## gas-phase protonolysis TS for Ta(CH3O)(CH3)2Cl2 + CH3OH → Ta(CH3O)2(CH3)Cl2 + CH4, singlet-state reaction
ωB97X-D3(BJ) results
magnitude of the imaginary frequency: 1336 cm-1
Ta-H distance (additional bond between the two reactants): 2.06 Å
Ta-H Mayer bond order (additional bond between the two reactants): 0.14
total Hirshfeld charge on the first reactant's atoms: -0.03 e

## first transition state in the aqueous cleavage of the Mo-O bond of MoO2(OH)-OMoO2OH (a cluster model of MoO3) by NH2OH (by its O), 3 further explicit waters, etchant at 1 mol/L, a path on which the metal first binds the new group; at this point: Mo-O forms and H transfer
B3LYP-D4/C-PCM results
magnitude of the imaginary frequency: 464 cm-1

## transition state of the gas-phase silylation W((CH3)3CN)2(N(CH3)2)2 + Si2H6 → W((CH3)3CN)2(N(CH3)2)(SiH3) + SiH3N(CH3)2, singlet-state reaction
ωB97X-D3(BJ) results
magnitude of the imaginary frequency: 103 cm-1
W-Si distance (additional bond between the two reactants): 2.94 Å
W-Si Mayer bond order (additional bond between the two reactants): 0.20
total Hirshfeld charge on the first reactant's atoms: 0.19 e

## transition state of the gas-phase ligand exchange Ti(CH3)2Cp2 + SiH3N(CH3)2 → Ti(N(CH3)2)(CH3)Cp2 + SiH3CH3, singlet-state reaction
ωB97X-D3(BJ) results
magnitude of the imaginary frequency: 213 cm-1
total Hirshfeld charge on the first reactant's atoms: 0.08 e

## transition state for gas-phase ligand exchange between Ti(CH3)I3 and Al(CH3)3 to give Ti(CH3)2I2 and Al(CH3)2I, singlet-state reaction
ωB97X-D3(BJ) results
magnitude of the imaginary frequency: 72 cm-1
total Hirshfeld charge on the first reactant's atoms: 0.20 e

## the transition state of the gas-phase ligand exchange CuI + SiCl4 → CuCl + SiCl3I, singlet path
ωB97X-D3(BJ) results
magnitude of the imaginary frequency: 75 cm-1
Cu-Si distance (additional bond between the two reactants): 2.31 Å
Cu-Si Mayer bond order (additional bond between the two reactants): 0.58
total Hirshfeld charge on the first reactant's atoms: 0.17 e

## the transition state of the gas-phase protolysis BBr3 + CH3C(O)OH → BBr2OC(CH3)(O) + HBr, singlet path
ωB97X-D3(BJ) results
magnitude of the imaginary frequency: 344 cm-1
total Hirshfeld charge on the first reactant's atoms: -0.13 e

## gas-phase protonolysis TS for MoO(OH)2Cl2 + H2O → MoO(OH)3Cl + HCl, singlet-state reaction
ωB97X-D3(BJ) results
magnitude of the imaginary frequency: 467 cm-1
total Hirshfeld charge on the first reactant's atoms: 0.03 e

## the transition state of the gas-phase protolysis WH2Cp2 + HBr → WHCp2Br + H2, singlet path
ωB97X-D3(BJ) results
magnitude of the imaginary frequency: 609 cm-1
W-H distance (additional bond between the two reactants): 2.42 Å
W-H Mayer bond order (additional bond between the two reactants): 0.16
total Hirshfeld charge on the first reactant's atoms: 0.54 e

## second transition state for breaking the Si-N bond between Si(NH2)3 and NHSiF3 by HF plus H3O⁺ in water, in a cluster model of silicon nitride, 3 further explicit waters, etchant at 1 mol/L, its parts already together, associative path; at this point: 2 H transfers
B3LYP-D4/C-PCM results
magnitude of the imaginary frequency: 471 cm-1

## Ta(CH3)3Cl2 + GeH3 → Ta(CH3)3Cl + GeH3Cl TS (abstraction, gas phase), S = 1/2 pathway
ωB97X-D3(BJ) results
remark: a structure keeps a stray imaginary mode
magnitude of the imaginary frequency: 92 cm-1
Ta-Ge distance (additional bond between the two reactants): 3.16 Å
Ta-Ge Mayer bond order (additional bond between the two reactants): 0.22
total Hirshfeld charge on the first reactant's atoms: -0.25 e
net spin population on the first reactant's atoms: 0.92

## gas-phase insertion transition state [SiH(CH3)3···SiF2]‡ leading to CH3SiH(CH3)SiF2CH3, singlet-state reaction
ωB97X-D3(BJ) results
magnitude of the imaginary frequency: 413 cm-1
total Hirshfeld charge on the first reactant's atoms: 0.11 e

## gas-phase protonolysis TS for SiHCl2NH2 + NH3 → SiCl2(NH2)2 + H2, singlet-state reaction
ωB97X-D3(BJ) results
magnitude of the imaginary frequency: 1483 cm-1
Si-H distance (additional bond between the two reactants): 1.86 Å
Si-H Mayer bond order (additional bond between the two reactants): 0.19
total Hirshfeld charge on the first reactant's atoms: -0.18 e

## transition state of the gas-phase ligand exchange Ti(CH3)2Cp2 + AlCl3 → Ti(CH3)2CpCl + AlCpCl2, singlet channel, step 2 out of 2
ωB97X-D3(BJ) results
magnitude of the imaginary frequency: 137 cm-1
total Hirshfeld charge on the first reactant's atoms: 0.21 e

## gas-phase protonolysis TS for RuF5 + CH3CH2OH → Ru(CH3CH2O)F4 + HF, on the quartet potential energy surface
ωB97X-D3(BJ) results
magnitude of the imaginary frequency: 390 cm-1
total Hirshfeld charge on the first reactant's atoms: -0.11 e
net spin population on the first reactant's atoms: 2.86

## the transition state of the gas-phase protolysis NbF5 + CH3SH → Nb(CH3S)F4 + HF, singlet path
ωB97X-D3(BJ) results
magnitude of the imaginary frequency: 635 cm-1
total Hirshfeld charge on the first reactant's atoms: -0.09 e

## gas-phase protonolysis TS for SnCl2I2 + HI → SnClI3 + HCl, singlet-state reaction
ωB97X-D3(BJ) results
magnitude of the imaginary frequency: 641 cm-1
total Hirshfeld charge on the first reactant's atoms: 0.00 e

## fourth transition state in the aqueous cleavage of the Si-N bond of Si(OH)2-NH in the ring Si(OH)2NH(SiH2NH) (a cluster model of silicon nitride) by water (helped by H3PO4), 3 further explicit waters, etchant at 1 mol/L, associative path; at this point: H transfer
B3LYP-D4/C-PCM results
magnitude of the imaginary frequency: 743 cm-1

## transition state of the gas-phase ligand exchange Rh(MeCp)(chd) + AlCl3 → Rh(chd)Cl + Al(MeCp)Cl2, singlet path, step 1 of 2; chd: 1,3-cyclohexadiene
ωB97X-D3(BJ) results
magnitude of the imaginary frequency: 69 cm-1
total Hirshfeld charge on the first reactant's atoms: 0.37 e